Simulation summary

Formula & Symmetry & Case & Theory & Remark & Result \\
\hline
NbSnTa & I4mm, No. 107 & (100) slab, thickness t = 7.0 Å & HISS+SOC & - & theoretical VBM–CBM gap 0.00 eV \\
Al$_{2}$Au$_{2}$Cu$_{3}$ & C2/m, No. 12 & - & DFT-r2SCAN & - & density of states within about 0.2 eV of the Fermi energy 0.258 states/eV per atom \\
In$_{2}$RhS$_{4}$ & Imma, No. 74 & substitutional Cl impurity at the S site (next to 3 In and 1 Rh), 1-in-16 replacement & r2SCAN+SOC & - & density of states within about 0.4 eV of the Fermi energy 0.230 states/eV per atom \\
MnO$_{4}$Ti & P2/c, No. 13 & - & HISS & not the ground state & theoretical VBM–CBM gap 3.33 eV \\
Ca2NiAgC & P4/mmm & - & DFT (LDA) & - & density of states within about 0.4 eV of the Fermi energy 0.401 states/eV per atom \\
Ga$_{2}$GeO$_{5}$ & Pnnm, No. 58 & substitutional Cr impurity at the Ge site, 1-in-4 replacement & DFT-r2SCAN & - & cell parameter a 8.082 Å; unit-cell parameter b 8.333 Å; c lattice constant 5.860 Å; average bond length at the dopant site (4 nearest neighbors) 1.790 Å; relative variation of the volume per atom 0.390 % \\
Ca$_{2}$InPd$_{2}$ & C2/c, No. 15 & - & DFT-PBEsol & - & density of states within about 0.4 eV of the Fermi energy 0.429 states/eV per atom; G$_{Hill}$ 26.62 GPa; Hill-averaged Young's modulus 70.25 GPa; VRH Poisson's ratio 0.320; aggregate compressional wave velocity V$_{P}$ 4.068 km/s; S-wave velocity of the polycrystalline material 2.095 km/s \\
Pd7CuP2 & I4/mmm & (100) surface, 3.9 Å film & PET-MAD-S 1.6 (machine-learned potential) & - & surface energy 1.37 J m⁻² \\
MgB7 & C2/m & Be substituting for Mg (2-fold site), 1 in 8 & PET-OMat-S+D3(BJ) (machine-learned potential) & - & ΔE$_{sub}$ 1.70 eV \\
SrSiH6 & R-3m & - & revM06 & - & theoretical VBM–CBM gap 4.69 eV \\
BaSrCa2Zr2Ti2O12 & R3m & - & SevenNet-l3i5 (machine-learned potential) & doubtful: the cell and its end members may not have kept one structure & mixing enthalpy with respect to R3m BaSr$_{3}$Zr$_{2}$Ti$_{2}$O$_{12}$ and R3m BaCa$_{3}$Zr$_{2}$Ti$_{2}$O$_{12}$ 1.655 meV per atom \\
MoTa$_{2}$W$_{9}$ & P$\bar{3}$m1, No. 164 & - & DFT-r2SCAN & - & ΔE$_{f}$ -0.07 eV per atom \\
AgHf$_{2}$LiSc$_{2}$Se$_{8}$ & Imm2, No. 44 & - & SG4 & - & directional harmonic mean hole mass ⟨1/m$_{h}$*⟩⁻¹ 0.306 m0; mixing enthalpy with respect to Imma ScLiHfSe$_{4}$ and Imma ScAgHfSe$_{4}$ 0.587 meV per atom \\
La3Ta2N6 & I4/mmm & (101) surface, 7.9 Å film & DFT-r2SCAN & - & surface energy 1.32 J m⁻² \\
Fe$_{5}$NbV$_{4}$ & P4/mmm, No. 123 & - & TM & doubtful & density of states within about 0.4 eV of the Fermi energy 1.075 states/eV per atom; spin polarization near the Fermi level 36.92 %; largest atomic spin magnetic moment 1.615 Bohr magnetons \\
MoNbSn$_{4}$ & I4/mcm, No. 140 & substitutional Al impurity at the Sn site, x_Al = 12.5% & LDA+SOC & - & density of states within about 0.4 eV of the Fermi energy 0.623 states/eV per atom \\
FeMn$_{2}$S$_{4}$ & Cm, No. 8 & neutral Fe-on-Mn antisite defect (4-fold site), 28-atom host supercell, chemical potentials taken from the elemental phases & DFT-r2SCAN & doubtful: it includes the strain energy of another functional's geometry & formation enthalpy 0.94 eV \\
CIn$_{2}$O$_{7}$Ta$_{2}$ & P1, No. 1 & intermediate defect pair & optPBE-vdW & - & net magnetic moment of the simulation cell (spin only) 2 Bohr magnetons; largest atomic spin magnetic moment 0.633 Bohr magnetons \\
Au$_{5}$Ba$_{2}$Ga & I4mm, No. 107 & (100) slab, thickness t = 9.8 Å & DFT-HSE06 & - & workfunction 3.70 eV \\
Fe$_{5}$Ir$_{7}$ & Cmmm, No. 65 & - & DFT-r2SCAN & not the ground state & B$_{0}$ 252 GPa \\
Ir$_{2}$SiZr & - & thin (001)-oriented layer, roughly 10 angstroms thick, using the ordered phase's crystallographic axes, outermost iridium atoms replaced by ruthenium & DFT-HSE06 & - & workfunction 3.35 eV \\
Cr$_{3}$KO$_{8}$ & P$\bar{1}$, No. 2 & - & r2SCAN+rVV10 & - & theoretical widest band gap in the vicinity of the Fermi level 1.188 eV; theoretical highest occupied to lowest unoccupied eigenvalue gap 1.188 eV \\
cubic perovskite CsF$_{3}$V & - & - & DFT-r2SCAN & - & largest atomic spin magnetic moment 2.464 Bohr magnetons \\
AlInSrTe$_{4}$ & P4/nbm, No. 125 & (100) slab, thickness t = 12.4 Å & DFT-r2SCAN & - & ionization energy 5.78 eV \\